CdPt₆Sc [P4/mmm] by HSEsol → softest optical mode frequency at q = 0 (negative if unstable) 84.52 cm-1